Calculated properties

* Co₅Pd₄Ni₃ in Cm, neutral Co on the Pd site (CoPd) (next to 4 Co, 2 Ni and 6 Pd), 36-atom supercell, referenced to the pure elements: MACE-MPA-0 (machine-learned potential) E_form -0.1 eV
* Ni₈Sb in I4/mmm, (001) surface, film thickness 3.6 Å: HSE (remark: doubtful: the cells may be in different spin or electronic states, so their differences needn't come from the stated change) density of states within about 0.2 eV of the Fermi energy 0.244 states/eV per atom, spin polarization around the Fermi energy 65.40 %, maximum local spin moment 0.936 μB
* Ti₂MoC₂Si in P6₃mc, Zr on the Ti site (ZrTi) (3-fold site), 1/16 substitution: HSE density of states within about 0.4 eV of the Fermi energy 0.252 states/eV per atom
* Ni₅AsTe₂, P on the As site (PAs) in a sheet, 1/4 substitution: PBEsol+DMFT largest persistent d-electron local moment in the paramagnet 0.071 μB, largest unscreened (instantaneous) d-shell local moment 0.993 μB
* MoSn4S10 in C2/m: PBEsol+DMFT largest persistent d-electron local moment in the paramagnet 1.437 μB, largest unscreened (instantaneous) d-shell local moment 2.186 μB
* SnZnSeTe in P6₃mc: rVV10 calculated E_g 0.4 eV
* GdSnO in P4/nmm: HSE (remark: doubtful) density of states within about 0.4 eV of the Fermi energy 0.183 states/eV per atom
* BiIO₄ in Pca2₁, P on the O site (PO) (site 2 of 4), 1/16 substitution: r2SCAN+D3(BJ) cell parameter a 5.720 Å, lattice parameter b 11.26 Å, c 5.814 Å, average distance from the dopant site to its nearest neighbor 2.458 Å, relative change in volume per atom 5.083 %
* MgZnS₂ in I4̄2d, (110) surface, film thickness 9.8 Å: HSE E_surf 0.5 J m⁻²
* silver antimony sulfide in Pnma: GGA-PBEsol (remark: doubtful) CBM effective mass 0.33 mₑ
* CsBC2F8 in P21/m, (010) surface, 11.3 Å film: PET-MAD-S 1.6 (machine-learned potential) E_surf 0.1 J m⁻²
* Hf₃MnPd₂ in P4mm: SOGGA magnetization M 0.5 Bohr magnetons per atom